We ran r2SCAN on interstitial C in Mo3Al (Pm-3n) (most stable site, C next to 4 Mo and 2 Al) and found that its closest C-Mo contact is 1.88 Å, its closest C-Al contact is 2.27 Å and its distance between the C atom and the closest Mo site of the perfect lattice is 1.52 Å.